Calculations on titanium(IV) sulfide in P-3m1, no. 164 with DFT (LDA) (remark: doubtful: the average over energy may be far from the value at the Fermi level itself, and can even change the other way) yield an electronic density of states near the Fermi level (within about 0.2 eV) of 0.207 states/eV per atom.
With DFT (LDA), we obtain for the ordered Sn0.5Ge0.25Si0.25 (010) surface in Cm, no. 8 (t_film = 11.0 Å) (remark: doubtful) an electronic density of states near the Fermi level (within about 0.2 eV) of 0.360 states/eV per atom.